DFT results

When holes in Ca2Mg2As2O (I4/mmm) is calculated with HSE06 with spin–orbit coupling, the Seebeck coefficient at 600 K and a carrier concentration of 1e+18 cm⁻³ is 635 uV/K, the Seebeck coefficient at 600 K and a carrier concentration of 1e+19 cm⁻³ is 438 uV/K, the Seebeck coefficient at 600 K and a carrier concentration of 1e+20 cm⁻³ is 251 uV/K and the Seebeck coefficient at 600 K and a carrier concentration of 1e+21 cm⁻³ is 124 uV/K. We ran r2SCAN+U on potassium nickel trichloride (P6_3cm) and found that its average vibrational frequency of the potassium atoms is 78 1/cm, its average vibrational frequency of the nickel atoms is 170 1/cm and its average vibrational frequency of the chlorine atoms is 166 1/cm. When BaLa2WO7 (P2_1/c) is calculated with r2SCAN, the highest polar LO phonon frequency is 791 1/cm. When the Ge 3d core level of TiGeSi (C2/c) (reference: germanium, in space group 227) is calculated with r2SCAN, the core-level binding energy referenced to the Fermi level is 28.69 eV, the XPS binding energy shift is -0.67 eV, the core-level shift in the initial-state approximation is -0.34 eV and the final-state screening contribution to the chemical shift is -0.33 eV.